Within LDA, a 2D form of NbGeTe$_{4}$ (space group Cmc2$_{1}$, orthorhombic) (number of layers: 2) is found to have a near-Fermi-level density of states (DOS, window half-width ≈ 0.2 eV) of 0.457 states/eV per atom. Within PET-OMat-S+D3(BJ) (machine-learned potential), V substituting for Mo in 3R-MoS2 (space group R3m) (1 in 12) is found to have a substitutional energy of -0.14 eV. Within PBEsol, Ba$_{4}$TeSe$_{3}$ (space group Im$\bar{3}$m, cubic) is found to have a B$_{0}$ of 42 GPa. Cd substituting for Pd in RhPdGa (space group I4mm) (1 in 9) was studied in r²SCAN+rVV10, where its substitutional energy equals 0.41 eV. A substitutional hafnium impurity at the titanium site (Hf$_{\mathrm{Ti}}$) (12-fold site) in Ti$_{4}$Ga$_{2}$AlGe$_{5}$ (space group C2, monoclinic) (substituted fraction x = 1/16) was studied in HSE06, where its near-Fermi-level density of states (DOS, window half-width ≈ 0.4 eV) equals 0.352 states/eV per atom. A (100) slab of Zr$_{4}$Cu$_{3}$ (space group I4/mmm, tetragonal) (8.0-Å-thick slab) was studied in r2SCAN, where its mean distance to the closest neighbouring atom equals 2.697 Å, its distance between the top and bottom atomic planes of the slab equals 6.373 Å and its shortest interatomic contact equals 2.475 Å. Within PBEsol, a substitutional hafnium impurity at the zirconium site (Hf$_{\mathrm{Zr}}$) in ZrTa$_{2}$Si$_{2}$ (space group P4/mbm, tetragonal) (substituted fraction x = 1/6) is found to have a near-Fermi-level density of states (DOS, window half-width ≈ 0.4 eV) of 0.332 states/eV per atom. Within HSE06, K$_{2}$NiO$_{2}$ (space group I4/mmm, tetragonal) is found to have a maximum atom-resolved spin moment of 1.470 μB. Within OFR2, a neutral nitrogen vacancy (V$_{\mathrm{N}}$) (site 4 of 4) in In$_{3}$Al$_{3}$B$_{2}$N$_{8}$ (space group Cmm2, orthorhombic) (32-atom supercell, referenced to the pure elements) (remark: doubtful: it includes the strain energy of another functional's geometry) is found to have a formation energy of 1.84 eV. Within r²SCAN+SOC, a neutral copper antisite on the antimony site (Cu$_{\mathrm{Sb}}$) (site 1 of 2) in Pd$_{12}$CuSb$_{3}$ (space group P4/mmm, tetragonal) (32-atom supercell, referenced to the pure elements) (remark: doubtful: it includes the strain energy of another functional's geometry) is found to have a formation energy of 1.47 eV. A (010) slab of Ga2SSeTe (space group Cm, monoclinic) (5.8 Å film) was studied in HISS, where its calculated lowest direct bandgap equals 2.995 eV. A sheet of Sn2Se3 (space group P-3m1) (2 layers) was studied in r²SCAN+D3(BJ), where its WF equals 5.01 eV. Within WC, a (100) slab of Mg$_{2}$CdZnSe$_{4}$ (space group I$\bar{4}$2m, tetragonal) (14.8-Å-thick slab) is found to have an EA of 5.27 eV. A neutral sulfur antisite on the selenium site (S$_{\mathrm{Se}}$) (next to 4 Zn) in Cd$_{2}$Zn$_{3}$S$_{2}$Se$_{3}$ (space group Imm2, orthorhombic) (30-atom supercell, referenced to the pure elements) was studied in r²SCAN+D3(BJ)-ATM+SOC (remark: doubtful: it includes the strain energy of another functional's geometry), where its formation energy equals -0.29 eV. Within optPBE-vdW, a (11$\bar{2}$0) slab of GaB$_{3}$N$_{3}$P (space group P3m1, trigonal) (5.8-Å-thick slab) (remark: doubtful: it includes the strain energy of another functional's geometry) is found to have a surface energy of -0.71 J/m2. Within r2SCAN, a substitutional hafnium impurity at the molybdenum site (Hf$_{\mathrm{Mo}}$) in A15 Mo$_{3}$Ir (4.17% Hf substitution) (remark: doubtful) is found to have a near-Fermi-level density of states (DOS, window half-width ≈ 0.4 eV) of 1.036 states/eV per atom.